Calculated properties

| compound | space group | system | theory | remark | result |
|---|---|---|---|---|---|
| diamond cubic Si | Fd-3m | C on Si's site next to S on Si's site, charge +1, spin 1/2, about C3v symmetry, nucleus: Si with 1 C at 1.91 Å and 3 Si at 2.37 to 2.41 Å, 1.91 Å from the atom with the most spin, mean of 3 alike | DD-PBE0 on HSE06 geometries | sensitive to the k-mesh; rough, as it's sensitive to the k-mesh; the isotropic part lacks core polarization | isotropic ²⁹Si hyperfine coupling a 22.1 MHz; axial ²⁹Si hyperfine coupling b (A∥ = a + 2b) 0.38 MHz |
| interstitial C near the interfaces of SiO₂ on 4H-SiC(0001) and (000-1) | - | 0.6 Å into the amorphous SiO2 from interface 2, the C face, (000-1), of 4H-SiC against SiO2, bonded to 1 C + 2 O at charge +2, bonded to 1 C + 1 H + 1 O + 1 Si at charge -2, Fermi level at the VBM of 4H-SiC, against graphite | r²SCAN | one site in one model; includes a wider rearrangement of the stack; not checked against measurements | formation energy (charge +1) 1.85 eV; formation energy (charge 0) 1.83 eV; formation energy (charge -1) 4.90 eV |
| Ir (iridium) | Fm-3m, cubic | substitutional Al on the Ir site at the (111) intrinsic stacking fault | PBEsol on r2SCAN geometries | not checked against measurements | segregation energy (on the site nearest the fault plane, negative if bound) -0.299 eV |
| CH₂CCH(a) → CH₂C(a) + CH(a) on the (110) face of CsCl-prototype RuSi terminated by both Ru and Si | - | - | harmonic transition-state theory on r2SCAN+rVV10//rev-vdW-DF2 | the same calculation in rev-vdW-DF2 missed its lab check on barriers | log10 of the forward rate constant in s⁻¹ (200 °C) 3.8; log10 of the forward rate constant in s⁻¹ (300 °C) 5.5; log10 of the forward rate constant in s⁻¹ (400 °C) 6.7; log10 of the backward rate constant in s⁻¹ (300 °C, per site at unit coverages) 5.0 |